{"formula": "Ni₃Sb₄O₆F₆", "sg": "#217", "xc": "HSE06", "remark": "not the ground state", "a-axis length [Å]": 8.128, "observed": "a = 8.078 Å (cubic)"}
{"formula": "In₄Al₂P₅Sb", "sg": "#1", "xc": "r²SCAN", "a-axis length [Å]": 4.156, "b lattice parameter [Å]": 7.189, "lattice constant c [Å]": 10.95}